Compound; Symmetry; System; Theory; Remark; Result
aqueous F⁻/NH4⁺ cleavage of the Ge–Ge bond in Ge(GeH3)2(OH)–GeH3, a cluster model for germanium; -; 3 further explicit waters, etchant at 1 mol/L, its parts already together, direct path with no adduct; B3LYP-D4/C-PCM; "this method missed its lab check; ωB97M-V's barriers for Ge and SiGe are far above those from measured etch rates"; Gibbs free energy rise ΔG (25 °C, between the two barrier-defining points of ωB97M-V) 131.9 kJ mol⁻¹
α-cristobalite SiO2(101) with 4.9 single silanols per nm²; -; band of the bend of OH bonded to Si (one mode per cell) at the reacting site after the step Hf-O-H* + Hf(NMe2)4 → Hf-O-Hf(NMe2)3* + HNMe2 (earlier: HfCl4 binds at O-H and loses Cl as HCl, then H2O replaces the grafted group's Cl with OH, releasing HCl (three times)), 1.6 nm² cell; r2SCAN+rVV10; "such values missed their lab check in r2SCAN+rVV10; the product may have lower forms"; harmonic frequency 1305 cm⁻¹
substrate-free ZrO2 film 6 cation layers thick, cut parallel to the (110) plane of the non-polar Pbcn crystal; -; indexed on a 5.0 × 5.6 × 5.2 Å cell, bare, held to its symmetry; LDA on r2SCAN+rVV10 geometries; "not checked against measurements; the Pbcn crystal isn't quite a minimum; keeps its phase only while its symmetry is held"; "E_surf (mean of both faces) 1.55 J/m²; ΔE_tot w.r.t. the bulk P21/c phase 513.4 meV per cation; vacuum-level difference ΔE_vac between the two sides (absolute value) 0.00 eV"
wurtzite GaN; -; silicon-manganese pair (SiGa–MnGa), charge +1, spin 2, about Cs symmetry, nucleus: Si with 4 N at 1.75 to 1.79 Å, part of the defect, 3.2 Å from the atom with the most spin; DFT-HSE06; the isotropic part lacks core polarization; "²⁹Si A-tensor principal component of least magnitude -2.09 MHz; middle principal silicon-29 HFC value by magnitude -2.54 MHz; largest-magnitude principal value of the ²⁹Si hyperfine tensor -3.68 MHz"
RuCl2(CO)3* ⟶ RuCl(CO)3* + Cl* on a 3.7 nm⁻² Cl-precovered, Al-terminated RuAl(100) surface; -; 1.07 nm² cell; harmonic transition-state theory on r2SCAN+rVV10//rev-vdW-DF2; "the same calculation in rev-vdW-DF2 missed its lab check on clean surfaces' barriers; the barrier may be too high, as the path starts above the reactants' lowest state; the search may have missed a lower arrangement of the layer; may be too fast, as any rise to the separated fragments isn't counted"; "log10 k_fwd (s⁻¹) at 200 °C 2.1; log10 k_fwd (s⁻¹) at 300 °C 3.9; log10 k_fwd (s⁻¹) at 400 °C 5.2; log10 of the reactive sticking coefficient at 300 °C, neglecting site blocking by the layer 0.0"
fluorinated wurtzite ZnO(10-10), with 11.9 F per nm²; -; "band of the antisymmetric Zn-F stretch of F bonded to two Zn (mixed with the antisymmetric Zn-O stretch of O bonded to four Zn; antisymmetric Zn-F stretch of F bonded to three Zn; 9 modes per cell), 1.3 nm² cell"; r2SCAN+rVV10; -; "⟨d⟩ of the stretching bonds 1.935 Å; Cartesian IFC between the bonded atoms in the bond direction 7.1 eV/Å²; relative contribution of the named vibration to the band 60 %"
regular arsenic-arsenic bond near the interface of Al2O3 with the arsenic-terminated (001) face of GaAs; -; 1.5 Å into the GaAs from interface 2, the lower As-terminated (001) face of GaAs against Al2O3, at a site bonded to 1 Al + 1 As + 2 Ga; DFT-HSE06; "one site in one model; shallow levels aren't counted; a lower state of another sort isn't counted"; equilibrium defect charge state across the full band gap of GaAs 0.00 e
the reaction ZrF* + H* → Zr* + HF* on Si-terminated ZrSi2(021) (axes c < a < b); -; -; harmonic transition-state theory on optB88-vdW//rev-vdW-DF2; "the same calculation in rev-vdW-DF2 missed its lab check on barriers; the saddle is only one stage's, and another may be higher; DFT didn't follow the whole path"; "log10 k_fwd (s⁻¹ per site, unit coverages) at 200 °C -15.7; log10 k_fwd (s⁻¹ per site, unit coverages) at 300 °C -10.6; log10 k_fwd (s⁻¹ per site, unit coverages) at 400 °C -7.0; common logarithm of the rate constant of the back reaction in s⁻¹ per site, at 300 °C and unit coverages 12.2"
Si(100)-(2×1), with one H on each dimer atom; -; "band of the skeletal bend at N bonded to two C and Mo (mixed with the skeletal bend at Mo bonded to three N and Si; Mo-N stretch of N bonded to two C and Mo; one mode per cell) at the reacting site after the step Si-H* + Mo(NtBu)2(NMe2)2 → Si-Mo(NtBu)2(NMe2)* + HNMe2, 1.2 nm² cell"; r2SCAN+rVV10; "the product may have lower forms; less sure, as it couples to atoms that were held"; "harmonic frequency 329 cm⁻¹; harmonic wavenumber ν̃ of the deuterated analogue (D instead of H) 288 cm⁻¹"
amorphous 2:3:1 indium-gallium-zinc oxide; -; "Ga atom (bonded to 4 O; 3.77 Å from the defect) at interstitial H (charge -1; as H on metal; nearest metals Ga at 1.7 Å, In at 2.2 Å, Ga at 2.8 Å, Zn at 2.9 Å and In at 3.0 Å)"; DFT-r2SCAN; "such values missed their lab check; a learned potential made the glass; usually not the lowest form at this charge; includes a lasting rearrangement of the glass"; "⁷¹Ga quadrupolar coupling constant C_Q 17.7 MHz; quadrupolar asymmetry 0.29"
AlNi; Pm-3m; self-supporting film (orientation (110), thickness 5.06 nm), 25 atomic layers, 300 K, current along [1-10]; PBEsol on rescaled r2SCAN geometries; not checked against measurements; "G_ball/W 58.9 G₀/nm; ballistic conductance per unit area 0.901 ×10¹⁵ S/m²; ballistic conductance per unit area relative to bulk 0.874; ratio of electrical conductivity to that of the bulk for a common constant relaxation time 0.794"
amorphous In-Ga oxide (In:Ga = 1:2); -; "In atom (bonded to 6 O; to 5 O without the defect; 2.85 Å from the defect) at an O vacancy (charge +2; the missing O was bonded to 3 In and 1 Ga; nearest metals In at 2.3 Å, In at 2.3 Å, Ga at 2.5 Å, In at 2.9 Å and Ga at 3.6 Å)"; HSE06 on r2SCAN geometries; "such values missed their lab check, which had only other elements; a learned potential made the glass; includes a lasting rearrangement of the glass"; indium-115 quadrupolar coupling C_Q 239 MHz
alpha-Al2O3; R-3c; La on Al's site next to Y on Al's site, in its lowest form at each charge; DFT-HSE06; "the supercell may bias an open shell's anisotropy; not checked against measurements"; "ε(+1/0) − E_VBM at ΔV/V = -1.5% (hydrostatic) 0.985 eV; ε(+1/0) − E_VBM at ΔV/V = +1.5% (hydrostatic) 0.956 eV; (+1/0) charge transition level above the VBM at -2% biaxial strain in the (001) plane 0.984 eV; (+1/0) charge transition level above the VBM at +2% biaxial strain in the (001) plane 0.751 eV; (+1/0) charge transition level above the VBM at -1% strain under uniaxial stress along [100], most favorable defect orientation 0.977 eV; (+1/0) charge transition level above the VBM at +1% strain under uniaxial stress along [100], most favorable defect orientation 0.955 eV"
stepped Rh(100) surface with a single Cr adatom at a close-packed step; -; -; r2SCAN+rVV10; "the program warned about an electronic state; functionals disagree on its spin; the slab's magnetism may be an artefact"; energy at the lower step edge relative to the terrace -0.450 eV
amorphous 1:2:1 indium-gallium-zinc oxide; -; "Ga atom (bonded to 4 O; 3.26 Å from the defect) at an O vacancy (charge 0; the missing O was bonded to 1 In and 2 Ga; nearest metals Ga at 1.6 Å, Ga at 1.6 Å, In at 2.9 Å, Ga at 3.1 Å and Zn at 3.1 Å)"; HSE06 on r2SCAN geometries; "such values missed their lab check; a learned potential made the glass"; ⁷¹Ga quadrupolar coupling constant C_Q 17.6 MHz
bare AlN(10-10) surface; -; "gain peak (mostly the antisymmetric C-H stretch of CH3 bonded to N; the 2nd highest in wavenumber of 4 such) in the infrared difference spectrum (after less before, reacting groups only, field normal to the surface, 20 cm-1 line width) of the step Hf(NMe2)4 → Hf(NMe2)3* + NMe2*, 0.9 nm² cell"; r2SCAN+rVV10; "not checked against measurements; the product may have lower forms"; IR intensity gain per cell, expressed as a single line of equal peak height 34 km/mol
uncovered (0001) face of ruthenium; -; band of the antisymmetric deformation of CH3 bonded to O (2 modes per cell) at the reacting site before the step OMe* → H2C=O* + H* (earlier: OMe is adsorbed alone), 1.0 nm² cell; rev-vdW-DF2; such values missed their lab check in r2SCAN+rVV10; intensity-weighted average harmonic wavenumber 1420 cm⁻¹
adsorbed Al monomer on compressively strained Cu(100) (1.5%, biaxial); -; -; transition-state theory on RPBE with r2SCAN+rVV10's prefactor; not checked against measurements; "rate constant k_hop(25 °C) per path, easiest direction 56000 s⁻¹; rate constant k_hop(100 °C) per path, easiest direction 2.3e+06 s⁻¹; rate constant k_hop(250 °C) per path, easiest direction 1.6e+08 s⁻¹; rate constant k_hop(400 °C) per path, easiest direction 1.7e+09 s⁻¹"
bare NiSi(010), in the setting Pnma, whose b is the shortest axis; -; "N atom (bonded to 2 C and Sn, and to Ni of the surface; one of 2 alike) of intact adsorbed Sn(NMe2)4, coverage 0.44 per nm²"; RPBE ΔSCF on r2SCAN+rVV10 geometries; "not checked against measurements; the thin slab distorts; the surface is metastable, as it has a lower form; at best metastable, as a reacted form is lower"; vacuum-referenced N 1s binding-energy shift (using the adsorbate-free surface work function) relative to N bonded to 2 C and Sn in gaseous Sn(NMe2)4 -1.43 eV
AlH3 adsorbed on Pt(111); -; -; detailed balance with unit sticking on optB88-vdW//rev-vdW-DF2; the same calculation in rev-vdW-DF2 missed its lab check on binding energies; "base-10 logarithm of the desorption rate constant in s⁻¹ at 200 °C -18.0; base-10 logarithm of the desorption rate constant in s⁻¹ at 300 °C -12.1; base-10 logarithm of the desorption rate constant in s⁻¹ at 400 °C -7.9"
amorphous In-Zn oxide (In:Zn = 5:1); -; "Zn atom (bonded to 4 O; 3.23 Å from the defect) at an O vacancy (charge +2; the missing O was bonded to 1 In and 2 Zn; nearest metals Zn at 2.0 Å, Zn at 2.1 Å, In at 2.3 Å, Zn at 3.2 Å and In at 3.6 Å)"; LAK on r2SCAN geometries; "such values missed their lab check; a learned potential made the glass"; ⁶⁷Zn quadrupole coupling constant (C_Q) 13.5 MHz
clean Ir(111) single-crystal surface; -; ordered monolayer of the carboxylic acid C12H24O3 (R-COOH → RCOO* + ½ H2, R = 11-hydroxyundecyl), 5.24 molecules per nm², 1 per cell; rev-vdW-DF2; "this kind of calculation missed its lab check; such changes were mostly too negative"; work function shift relative to the uncoated surface -1.97 eV
4H-SiC; P63mc; Ru on Si's site, on the hexagonal site of Si, net spin 0 μB at charge 0 and 1 μB at charge -1; HISS; such values missed their lab check; full width at half maximum of the emission band at 0 K for hole capture at charge -1 0.41 eV
MgO; Fm-3m; Pt on Mg's site, charge -1, spin 1/2, about D4h symmetry, nucleus: Pt with 6 O at 2.24 to 2.45 Å, part of the defect and with the most spin; r2SCAN on HSE06 geometries; -; atomic spin population (Voronoi partitioning) 0.734 electrons